Simulation summary

r2SCAN meta-GGA gives BPd₂ (Pnnm) (remark: not checked against measurements) a product ρλ of resistivity and mean free path (constant mean free path, along a) of 12.9 ×10⁻¹⁶ Ω m², a product ρλ of resistivity and mean free path (constant mean free path, along b) of 7.73 ×10⁻¹⁶ Ω m², a product ρλ of resistivity and mean free path (constant mean free path, along c) of 22.5 ×10⁻¹⁶ Ω m² and a product ρλ of resistivity and mean free path (constant mean free path, averaged over directions) of 11.9 ×10⁻¹⁶ Ω m².